Calculated properties

Task: estimate the HSE06@PBE result for the (110) facet of chalcopyrite As2BeSi (15.1 Å film).
Answer: EA 4.47 eV

Task: estimate the revPBE+D3 result for a 2D form of Sb2Te3 [R-3m, #166] (1 layer).
Answer: ionization potential (IP) 4.95 eV

Task: estimate the PBEsol result for CoGeNiSi [Pmc2_1, #26].
Answer: V/N 12.2 Å3/atom

Q: What does PBEsol give for a phosphorus dopant on a sulfur site (P_S) (site 1 of 2) in S2SeZn3 [P2_1, #4] (1 in 8)?
A: The substitution energy is 2.13 eV.

Q: What does HSE06 give for a 2D form of MoSTe [R3m, #160] (2 layers)?
A: The calculated energy gap is 0.25 eV.

Task: estimate the PBE result for the (100) surface of YbBiSb [Amm2] (11.4 Å film).
Answer: average nearest-neighbor distance 3.146 Å, film thickness measured between the outermost atomic centers 9.109 Å and shortest nearest-neighbor distance 2.975 Å

Task: estimate the r2SCAN result for the (11-20) facet of PbS2Zn [R3m, #160] (5.8 Å film).
Answer: ionization potential (IP) 5.54 eV

Task: estimate the PBEsol result for CsCl-type CuPd.
Answer: cell length a 2.962 Å, density 10.87 g/cc, average nearest-neighbor distance 2.565 Å and shortest nearest-neighbor distance 2.565 Å
Experimentally, it has a = 2.994 Å (CsCl type).